LaBaNO [R3m, No. 160]
functional: r²SCAN
energy of formation: -2.10 eV/atom